Task: estimate the vdW-DF-cx result for CuGaF₄ (copper gallium fluoride) in No. 166.
Answer: ΔHf -2.0 eV atom⁻¹